formula	space group	method	remark	result
Ba3La4O9	R3	SevenNet-l3i5 (machine-learned potential)	-	elastic stiffness coefficient c44 23.29 GPa; highest phonon frequency at q = 0 for the cell used in the calculation 576.4 cm-1; Poisson's ratio ν_H in the Hill approximation 0.334; longitudinal wave velocity of the polycrystalline aggregate 4.726 km/s; speed of sound (shear waves, polycrystal) 2.358 km/s; θ_D from elastic constants 289.5 K
tetragonal RbHI₂	I4/mcm, no. 140	hybrid DFT (HSE06)	-	elastic stiffness coefficient c44 3.22 GPa; Poisson's ratio ν_H in the Hill approximation 0.276; longitudinal wave velocity of the polycrystalline aggregate 1.981 km/s; speed of sound (shear waves, polycrystal) 1.102 km/s; θ_D from elastic constants 107.3 K
rhombohedral Rb₄ZnP₂	R3̄m, no. 166	PET-MAD-S 1.6 (machine-learned potential)	-	elastic stiffness coefficient c44 4.74 GPa; highest phonon frequency at q = 0 for the cell used in the calculation 417.6 cm-1; Poisson's ratio ν_H in the Hill approximation 0.319; longitudinal wave velocity of the polycrystalline aggregate 2.944 km/s; speed of sound (shear waves, polycrystal) 1.519 km/s; θ_D from elastic constants 150.2 K
rhombohedral AuSn₂Sb	R3̄m, no. 166	PET-OMat-S (machine-learned potential)	-	elastic stiffness coefficient c44 41.77 GPa; Poisson's ratio ν_H in the Hill approximation 0.299; longitudinal wave velocity of the polycrystalline aggregate 3.215 km/s; speed of sound (shear waves, polycrystal) 1.722 km/s; θ_D from elastic constants 192.0 K
trigonal CaMg₂PBi	P3m1, no. 156	PET-OMAD-S+D3(BJ) (machine-learned potential)	-	elastic stiffness coefficient c44 40.72 GPa; Poisson's ratio ν_H in the Hill approximation 0.237; longitudinal wave velocity of the polycrystalline aggregate 4.504 km/s; speed of sound (shear waves, polycrystal) 2.644 km/s; θ_D from elastic constants 302.9 K
Al2CO	I-42d	SevenNet-l3i5+D3(BJ) (machine-learned potential)	-	elastic stiffness coefficient c44 93.25 GPa; Poisson's ratio ν_H in the Hill approximation 0.325
rhombohedral HgZn₂S₃	R3m, no. 160	Stillinger-Weber (force field)	-	elastic stiffness coefficient c44 21.92 GPa; Poisson's ratio ν_H in the Hill approximation 0.358; longitudinal wave velocity of the polycrystalline aggregate 4.704 km/s; speed of sound (shear waves, polycrystal) 2.214 km/s; θ_D from elastic constants 266.9 K
Pb3Sn3S2Se4	P-3m1	PET-OMAD-S (machine-learned potential)	-	elastic stiffness coefficient c44 43.67 GPa; Poisson's ratio ν_H in the Hill approximation 0.307; longitudinal wave velocity of the polycrystalline aggregate 3.425 km/s; speed of sound (shear waves, polycrystal) 1.808 km/s; θ_D from elastic constants 202.0 K
K2GeF6	P-3m1	SevenNet-0 (machine-learned potential)	-	elastic stiffness coefficient c44 5.37 GPa; Poisson's ratio ν_H in the Hill approximation 0.329; longitudinal wave velocity of the polycrystalline aggregate 3.517 km/s; speed of sound (shear waves, polycrystal) 1.776 km/s; θ_D from elastic constants 239.4 K
rhombohedral Y₅Sc₃As₈	R3̄m, no. 166	PET-OMAD-S (machine-learned potential)	-	elastic stiffness coefficient c44 67.98 GPa; Poisson's ratio ν_H in the Hill approximation 0.235; longitudinal wave velocity of the polycrystalline aggregate 5.169 km/s; speed of sound (shear waves, polycrystal) 3.041 km/s; θ_D from elastic constants 356.6 K
trigonal LaTlI	P3̄m1, no. 164	SevenNet-0+D3(BJ) (machine-learned potential)	-	elastic stiffness coefficient c44 11.91 GPa; Poisson's ratio ν_H in the Hill approximation 0.361
V3Mo2Cr4	P-3m1	MACE-MPA-0 (machine-learned potential)	-	elastic stiffness coefficient c44 106.7 GPa; Poisson's ratio ν_H in the Hill approximation 0.374; longitudinal wave velocity of the polycrystalline aggregate 6.837 km/s; speed of sound (shear waves, polycrystal) 3.067 km/s; θ_D from elastic constants 436.4 K
VRuRhZn	F-43m	DFT-PBEsol	-	elastic stiffness coefficient c44 111.2 GPa; Poisson's ratio ν_H in the Hill approximation 0.322; longitudinal wave velocity of the polycrystalline aggregate 6.126 km/s; speed of sound (shear waves, polycrystal) 3.142 km/s; θ_D from elastic constants 444.9 K
hexagonal Nb₄GaC₃	P6₃/mmc, no. 194	PET-OMAD-S (machine-learned potential)	-	elastic stiffness coefficient c44 140.4 GPa; Poisson's ratio ν_H in the Hill approximation 0.255
trigonal TiRu₃Al₂	P3̄m1, no. 164	PET-OMat-S (machine-learned potential)	-	elastic stiffness coefficient c44 88.44 GPa; Poisson's ratio ν_H in the Hill approximation 0.301; longitudinal wave velocity of the polycrystalline aggregate 6.310 km/s; speed of sound (shear waves, polycrystal) 3.368 km/s; θ_D from elastic constants 465.4 K
tetragonal V₂Pt₉Ga	P4/mmm, no. 123	MACE-MPA-0 (machine-learned potential)	-	elastic stiffness coefficient c44 98.13 GPa; Poisson's ratio ν_H in the Hill approximation 0.332
tetragonal Zr₄N₅	I4/m, no. 87	MACE-MPA-0 (machine-learned potential)	-	elastic stiffness coefficient c44 113.9 GPa; Poisson's ratio ν_H in the Hill approximation 0.248; longitudinal wave velocity of the polycrystalline aggregate 7.371 km/s; speed of sound (shear waves, polycrystal) 4.267 km/s; θ_D from elastic constants 596.2 K
tetragonal Hf₅CoZn₄	P4/mmm, no. 123	SevenNet-l3i5 (machine-learned potential)	doubtful: it relaxed to a cell whose proportions differ from the given one's by over 8%	elastic stiffness coefficient c44 18.55 GPa; Poisson's ratio ν_H in the Hill approximation 0.415; longitudinal wave velocity of the polycrystalline aggregate 3.672 km/s; speed of sound (shear waves, polycrystal) 1.402 km/s; θ_D from elastic constants 182.3 K
hexagonal Ti₃Cu₄Ge₂	P6̄2m, no. 189	MACE-MPA-0 (machine-learned potential)	-	elastic stiffness coefficient c44 79.73 GPa; Poisson's ratio ν_H in the Hill approximation 0.306; longitudinal wave velocity of the polycrystalline aggregate 5.598 km/s; speed of sound (shear waves, polycrystal) 2.959 km/s; θ_D from elastic constants 405.8 K
tetragonal MgPt₄Ni₄	I4/mmm, no. 139	MACE-MPA-0 (machine-learned potential)	-	elastic stiffness coefficient c44 119.7 GPa; highest phonon frequency at q = 0 for the cell used in the calculation 334.4 cm-1; Poisson's ratio ν_H in the Hill approximation 0.310; longitudinal wave velocity of the polycrystalline aggregate 4.578 km/s; speed of sound (shear waves, polycrystal) 2.402 km/s; θ_D from elastic constants 334.3 K
InGa5BAs7	R3m	GFN1-xTB (tight binding)	-	elastic stiffness coefficient c44 25.87 GPa; Poisson's ratio ν_H in the Hill approximation 0.332; Vickers hardness (empirical model) 3.725 GPa
Na2ZnSnS4	I-42m	PET-MAD-S 1.6 (machine-learned potential)	-	elastic stiffness coefficient c44 3.96 GPa; Poisson's ratio ν_H in the Hill approximation 0.397
trigonal Nb₃Si₅C₈	P3m1, no. 156	PET-OMAD-S (machine-learned potential)	-	elastic stiffness coefficient c44 39.61 GPa; Poisson's ratio ν_H in the Hill approximation 0.332
Rb3K2CuP2	R-3m	PET-OMat-S (machine-learned potential)	-	elastic stiffness coefficient c44 11.12 GPa; Poisson's ratio ν_H in the Hill approximation 0.219; longitudinal wave velocity of the polycrystalline aggregate 3.305 km/s; speed of sound (shear waves, polycrystal) 1.981 km/s; θ_D from elastic constants 205.8 K